Simulation summary

HSE03 predicts that a nanosheet of BiSbSeTe₂ (bilayer, 180° twist, Te on top of Se) (remark: doubtful) has an ionization potential of 5.14 eV.